First-principles data

SrNi2Si2 in I4/mmm by MACE-MPA-0 (machine-learned potential) => bulk modulus 65 GPa
AlGa₅Mn₆ in Cmmm by DFT (PBEsol) => bulk modulus 151 GPa
AgAu₃Ga₂Ti₂ in P4mm by MACE-MPA-0 (machine-learned potential) => bulk modulus 100 GPa
BaCa₃Se₄ in P4/mmm by MACE-MPA-0 (machine-learned potential) => bulk modulus 43 GPa
AgFeZr₄ in P4/mcc by DFT (PBEsol) => bulk modulus 110 GPa
Al₂Ni₂Y in I4/mmm by PET-OMat-S (machine-learned potential) => bulk modulus 106 GPa
Co₃Ge₄NiZr₄ in I4̄2m by SevenNet-0 (machine-learned potential) => bulk modulus 147 GPa
CsRb3Ir2Cl2Br10 in Pmm2 by PET-OMat-S (machine-learned potential) => bulk modulus 10 GPa
AgAlCuS₄Tl in I4̄ by DFT (r2SCAN) => bulk modulus 67 GPa
Ge₅Si₃Sn₄ in Cm by GFN1-xTB (tight binding) => bulk modulus 69 GPa
Rb₄SSe₄Te in Cm by PET-OMat-S (machine-learned potential) => bulk modulus 12 GPa
AsBa₂GaPd₆ in R3̄m by PET-MAD-S 1.6 (machine-learned potential) => bulk modulus 91 GPa
GeSi₁₁ in C2 by DFT (r2SCAN) => bulk modulus 83 GPa
NbTa₄W₁₁ in P4̄m2 by DFT (PBEsol) => bulk modulus 285 GPa
Mg₂Pd₃Sn in C2/m by DFT (PBEsol) => bulk modulus 121 GPa
Al₂GaInP₂Sb₂ in P1 by DFT (r2SCAN) => bulk modulus 66 GPa